An In atom (bonded to 6 O; 3.98 Å from the defect) at an O vacancy (charge 0; the missing O was bonded to 3 In and 1 Ga; nearest metals In at 1.7 Å, Ga at 1.8 Å, In at 2.4 Å, In at 2.6 Å and Zn at 3.3 Å) in low-density amorphous InGaZnO4 (5.53 g/cm³) was studied in HSE06 on r2SCAN geometries (remark: such values missed their lab check, which had only other elements; a learned potential made the glass), where its nuclear quadrupole interaction constant C_Q(¹¹⁵In) equals -163 MHz.
An In atom (bonded to 5 O at 2.07 to 2.24 Å) in non-crystalline In-Zn oxide of metal composition In:Zn = 2:1 (defect-free, quenched sample 1) was studied in r2SCAN with semicore states (remark: such values missed their lab check, which had only other elements; a learned potential made the glass), where its nuclear quadrupole interaction constant C_Q(¹¹⁵In) equals -321 MHz.
Within r2SCAN, an In atom (with a share of the trapped electrons; neighbours O at 2.02, 2.16, 2.38 and 2.53 Å; nearest metal In at 2.94 Å; 1.75 Å from the defect) at an O vacancy (charge 0; the missing O was bonded to 4 In; nearest metals In at 1.7 Å, In at 2.1 Å, In at 2.5 Å, In at 2.6 Å and Ga at 3.8 Å) in non-crystalline In-Ga oxide of metal composition In:Ga = 1:1 (remark: such values missed their lab check, which had only other elements; a learned potential made the glass; includes a lasting rearrangement of the glass) is found to have a nuclear quadrupole interaction constant C_Q(¹¹⁵In) of -400 MHz and a quadrupolar asymmetry parameter ηQ of 0.45.
An In atom (bonded to 5 O; to 6 O without the defect; 2.70 Å from the defect) at an O vacancy (charge +2; the missing O was bonded to 2 In and 1 Ga; nearest metals In at 2.3 Å, Ga at 2.4 Å, In at 2.4 Å, In at 2.7 Å and Ga at 3.5 Å) in amorphous phase of In-Ga-Zn-O with 2:1:1 cation stoichiometry was studied in r2SCAN (remark: such values missed their lab check, which had only other elements; a learned potential made the glass; includes a lasting rearrangement of the glass), where its nuclear quadrupole interaction constant C_Q(¹¹⁵In) equals 195 MHz and its quadrupolar asymmetry parameter ηQ equals 0.77.